First-principles data

- methylated amorphous SiO2 (a model of SiOCH), with 2.8 Si-CH3 and 1.4 OH per nm², reaction O-H* + Hf(NMe2)4 → O-Hf(NMe2)3* + HNMe2 (Hf(NMe2)4 = tetrakis(dimethylamido)hafnium) at a full inhibitor layer of bis(dimethylamino)dimethylsilane (bound by SiMe2(NMe2)2 + H* → SiC4H12N* + C2H7N; 0.7 per nm²), 1.45 nm² cell, gas at 10 Pa: transition-state theory on ωB97M-V//r²SCAN+rVV10 (remark: not checked against measurements; from a constrained structure, not a true saddle; one patch of a glass that a learned potential made; the slab may have a lower form; the top may be a constrained point on the way into the layer; with estimated vibrations) log10 of the net rate per site in s⁻¹, ignoring competing reactions (150 °C) -2.7, log10 of the net rate per site in s⁻¹, ignoring competing reactions (250 °C) -3.2, log10 of the net rate per site in s⁻¹, ignoring competing reactions (350 °C) -3.5